Computed values

* Sr2Ta2O7 in Cmc21: DFT (r2SCAN) shear modulus G 75 GPa, Young's modulus 187 GPa
* Ir3PtSb4 in P63/mmc: DFT (r2SCAN) shear modulus G 56 GPa, Young's modulus 152 GPa
* ScCoSi2 in Cmcm: DFT (r2SCAN) shear modulus G 98.6 GPa, Young's modulus 244 GPa
* ErMgAu in P-62m: DFT (r2SCAN) shear modulus G 24 GPa, Young's modulus 67 GPa
* ilmenite-type LiTaO3 in R-3: DFT (r2SCAN) shear modulus G 40 GPa, Young's modulus 105 GPa [experiment: LiTaO3 (R3c): Young's modulus 200 GPa (approximate value); LiTaO3 (trigonal, R3c): shear modulus 92.02 GPa (298 K, Hill average of single-crystal elastic constants)]
* W2CoIr3 in P21/m: DFT (r2SCAN) shear modulus G 168 GPa, Young's modulus 432 GPa
* Be4PoTe3 in P-43m: r²SCAN+rVV10 shear modulus G 41 GPa, Young's modulus 99 GPa
* KPdAs2 in P2/m: r²SCAN+rVV10 shear modulus G 16 GPa, Young's modulus 42 GPa
* Sc3GaO6 in R-3: DFT (r2SCAN) shear modulus G 85.7 GPa, Young's modulus 223 GPa
* Na2Cu(SO4)2 in P-1: r²SCAN+U+rVV10 shear modulus G 18 GPa, Young's modulus 46 GPa
* MoIn32Sn15Te16 in P-4: r²SCAN+rVV10 shear modulus G 15 GPa, Young's modulus 40 GPa
* Ag2Te3O8 in P21/c: DFT (r2SCAN) shear modulus G 26 GPa, Young's modulus 61 GPa
* Sc4O5 in I4/m, without spin polarization: DFT (r2SCAN) shear modulus G 103 GPa, Young's modulus 258 GPa
* RbK2BiSe3 in P213: r²SCAN+rVV10 shear modulus G 10 GPa, Young's modulus 24 GPa
* Rb2PbTi2O6 in I4/mmm: DFT (r2SCAN) shear modulus G 34 GPa, Young's modulus 90 GPa
* Sr4GeSe2 in I-42d: DFT (r2SCAN) shear modulus G 20 GPa, Young's modulus 46 GPa
* MgZn2O3 in P63mc: DFT (r2SCAN) shear modulus G 45 GPa, Young's modulus 122 GPa
* Ca2AuO2Cl in R-3m: DFT (r2SCAN) shear modulus G 23 GPa, Young's modulus 62 GPa
* TaZn2Al in P4/mmm: DFT (r2SCAN) shear modulus G 95 GPa, Young's modulus 233 GPa
* GaHfN2 in P3m1: DFT (r2SCAN) shear modulus G 68 GPa, Young's modulus 181 GPa
* LiLaCuAl in F-43m: DFT (r2SCAN) shear modulus G 23 GPa, Young's modulus 62 GPa
* Os2VGa in Fm-3m: DFT (r2SCAN) shear modulus G 144 GPa, Young's modulus 371 GPa
* AgGaP2S6 in Pbca: r²SCAN+rVV10 shear modulus G 13 GPa, Young's modulus 32 GPa
* SrIr2BeB in C2/c: DFT (r2SCAN) shear modulus G 51 GPa, Young's modulus 136 GPa